First-principles data

a-InGaZnO4 cooled at a rate of 3 × 10¹² K/s, hydroxyl's O at an O vacancy holding two H (charge +2)
functional: r2SCAN
remark: such values missed their lab check; a learned potential made the glass; some sites include a lasting rearrangement of the glass
mean absolute nuclear quadrupole coupling constant C_Q of oxygen-17 across 8 sites: 5.12 MHz
¹⁷O NMR quadrupolar coupling magnitude abs(C_Q), lowest of 8 sites: 2.78 MHz
largest absolute ¹⁷O quadrupole coupling constant C_Q among 8 sites: 6.85 MHz
1σ scatter of absolute ¹⁷O C_Q values over 8 sites: 1.23 MHz

amorphous InGaZnO_x (In/Ga/Zn molar ratio 3/1/1), O atom (of those within 4 Å) whose 1s level changes most at an O vacancy (charge +2)
functional: HSE06 on r2SCAN geometries
remark: such values missed their lab check; a learned potential made the glass; some sites aren't minima in HSE06; some sites include a lasting rearrangement of the glass
mean absolute value of C_Q(O-17) over the 4 sites bonded to 3 In: 5.95 MHz
mean absolute value of C_Q(O-17) over the 4 sites bonded to 4 In: 2.79 MHz
mean ¹⁷O abs(C_Q), 5 sites bonded to 1 In, 1 Ga and 1 Zn: 4.20 MHz

amorphous In-Zn oxide (In:Zn = 2:1), O atom (of those within 4 Å) whose 1s level changes most at an O vacancy (charge +2)
functional: r2SCAN
remark: such values missed their lab check; a learned potential made the glass; some sites aren't minima in HSE06; some sites include a lasting rearrangement of the glass
mean absolute value of C_Q(O-17) over the 4 sites bonded to 3 In: 4.18 MHz
mean absolute nuclear quadrupole coupling constant C_Q of oxygen-17 across the 9 sites bonded to 3 indium and 1 zinc neighbours: 2.40 MHz
mean absolute value of C_Q(O-17) over the 12 sites bonded to 4 In: 2.74 MHz

a-GaZnO (Ga:Zn = 1:5), O atom (of those within 4 Å) whose 1s level changes most at an O vacancy holding two H (charge 0)
functional: LAK on r2SCAN geometries
remark: such values missed their lab check; a learned potential made the glass; most sites include a lasting rearrangement of the glass
mean absolute nuclear quadrupole coupling constant C_Q of oxygen-17 across 8 sites: 3.62 MHz
¹⁷O NMR quadrupolar coupling magnitude abs(C_Q), lowest of 8 sites: 1.22 MHz
largest absolute ¹⁷O quadrupole coupling constant C_Q among 8 sites: 5.25 MHz
1σ scatter of absolute ¹⁷O C_Q values over 8 sites: 1.30 MHz
mean absolute nuclear quadrupole coupling constant C_Q of oxygen-17 across the 3 sites bonded to 1 gallium and 2 zinc neighbours: 4.39 MHz
mean absolute value of C_Q(O-17) over the 3 sites bonded to 3 Zn: 4.12 MHz

a-InGaO (In:Ga = 3:1), O atom (of those within 4 Å) whose 1s level changes most at an O vacancy holding one H (charge +1)
functional: HSE06 on r2SCAN geometries
remark: such values missed their lab check; a learned potential made the glass; some sites aren't minima in HSE06; some sites include a lasting rearrangement of the glass
mean absolute nuclear quadrupole coupling constant C_Q of oxygen-17 across 24 sites: 3.52 MHz
¹⁷O NMR quadrupolar coupling magnitude abs(C_Q), lowest of 24 sites: 0.98 MHz
largest absolute ¹⁷O quadrupole coupling constant C_Q among 24 sites: 7.08 MHz
1σ scatter of absolute ¹⁷O C_Q values over 24 sites: 1.69 MHz
mean absolute nuclear quadrupole coupling constant C_Q of oxygen-17 across the 4 sites bonded to 2 indium and 1 gallium neighbours: 4.95 MHz
mean absolute value of C_Q(O-17) over the 4 sites bonded to 3 In: 5.40 MHz

a-InZnO (In:Zn = 1:3), hydroxyl's O at interstitial H (charge +1)
functional: LAK on r2SCAN geometries
remark: such values missed their lab check; a learned potential made the glass; some sites include a lasting rearrangement of the glass
mean absolute nuclear quadrupole coupling constant C_Q of oxygen-17 across 31 sites: 5.00 MHz
¹⁷O NMR quadrupolar coupling magnitude abs(C_Q), lowest of 31 sites: 2.37 MHz
largest absolute ¹⁷O quadrupole coupling constant C_Q among 31 sites: 7.00 MHz
1σ scatter of absolute ¹⁷O C_Q values over 31 sites: 1.16 MHz
mean absolute nuclear quadrupole coupling constant C_Q of oxygen-17 across the 6 sites bonded to 2 indium and 1 zinc neighbours: 4.41 MHz
mean absolute nuclear quadrupole coupling constant C_Q of oxygen-17 across the 4 sites bonded to 1 indium and 1 zinc neighbours: 4.94 MHz

a-InZnO (In:Zn = 1:1), hydroxyl's O at interstitial H (charge -1; with two electrons trapped on metals)
functional: HSE06 on r2SCAN geometries
remark: such values missed their lab check; a learned potential made the glass; most sites may ionize in a larger cell; some sites aren't minima in HSE06; most sites include a lasting rearrangement of the glass; most sites are probably less stable than at charge +1
mean absolute nuclear quadrupole coupling constant C_Q of oxygen-17 across 30 sites: 5.31 MHz
¹⁷O NMR quadrupolar coupling magnitude abs(C_Q), lowest of 30 sites: 2.64 MHz
largest absolute ¹⁷O quadrupole coupling constant C_Q among 30 sites: 7.23 MHz
1σ scatter of absolute ¹⁷O C_Q values over 30 sites: 1.18 MHz
mean absolute value of C_Q(O-17) over the 4 sites bonded to 2 In: 6.32 MHz
mean absolute nuclear quadrupole coupling constant C_Q of oxygen-17 across the 8 sites bonded to 2 indium and 1 zinc neighbours: 4.73 MHz

amorphous InGaZnO_x (In/Ga/Zn molar ratio 3/2/1), hydroxyl's O at an O vacancy holding two H (charge +2)
functional: r2SCAN
remark: such values missed their lab check; a learned potential made the glass
mean absolute nuclear quadrupole coupling constant C_Q of oxygen-17 across 8 sites: 5.45 MHz
¹⁷O NMR quadrupolar coupling magnitude abs(C_Q), lowest of 8 sites: 3.35 MHz
largest absolute ¹⁷O quadrupole coupling constant C_Q among 8 sites: 7.61 MHz
1σ scatter of absolute ¹⁷O C_Q values over 8 sites: 1.35 MHz
mean absolute nuclear quadrupole coupling constant C_Q of oxygen-17 across the 3 sites bonded to 2 indium and 1 gallium neighbours: 4.97 MHz
mean absolute nuclear quadrupole coupling constant C_Q of oxygen-17 across the 4 sites bonded to 1 indium and 1 gallium neighbours: 6.34 MHz

amorphous InGaZnO_x (In/Ga/Zn molar ratio 1/2/1), hydroxyl's O at interstitial H (charge -1; with two electrons trapped on metals)
functional: LAK on r2SCAN geometries
remark: such values missed their lab check; a learned potential made the glass; some sites may ionize in a larger cell; most sites include a lasting rearrangement of the glass; most sites are probably less stable than at charge +1
mean absolute nuclear quadrupole coupling constant C_Q of oxygen-17 across the 5 sites bonded to 2 indium and 1 gallium neighbours: 5.54 MHz

amorphous In-Ga-Zn oxide (In:Ga:Zn = 5:1:3), O atom (of those within 4 Å) whose 1s level changes most at an O vacancy holding one H (charge +1)
functional: HSE06 on r2SCAN geometries
remark: such values missed their lab check; a learned potential made the glass; some sites aren't minima in HSE06; some sites include a lasting rearrangement of the glass
mean absolute nuclear quadrupole coupling constant C_Q of oxygen-17 across 18 sites: 3.47 MHz
¹⁷O NMR quadrupolar coupling magnitude abs(C_Q), lowest of 18 sites: 1.29 MHz
largest absolute ¹⁷O quadrupole coupling constant C_Q among 18 sites: 5.85 MHz
1σ scatter of absolute ¹⁷O C_Q values over 18 sites: 1.39 MHz
mean absolute nuclear quadrupole coupling constant C_Q of oxygen-17 across the 4 sites bonded to 3 indium and 1 zinc neighbours: 2.23 MHz

a-InZnO (In:Zn = 5:1), O atom (of those within 4 Å) whose 1s level changes most at interstitial H (charge -1)
functional: r2SCAN
remark: such values missed their lab check; a learned potential made the glass; some sites aren't minima in HSE06; some sites include a lasting rearrangement of the glass; most sites probably have a lower form
mean absolute value of C_Q(O-17) over the 7 sites bonded to 4 In: 2.84 MHz

amorphous InGaZnO_x (In/Ga/Zn molar ratio 2/1/2), hydroxyl's O at interstitial H (charge +1)
functional: r2SCAN
remark: such values missed their lab check; a learned potential made the glass; some sites aren't minima in HSE06; some sites include a lasting rearrangement of the glass
mean absolute nuclear quadrupole coupling constant C_Q of oxygen-17 across the 6 sites bonded to 2 indium and 1 zinc neighbours: 4.51 MHz
mean absolute nuclear quadrupole coupling constant C_Q of oxygen-17 across the 4 sites bonded to 1 indium and 1 zinc neighbours: 5.54 MHz
mean absolute nuclear quadrupole coupling constant C_Q of oxygen-17 across the 4 sites bonded to 1 indium and 2 zinc neighbours: 5.70 MHz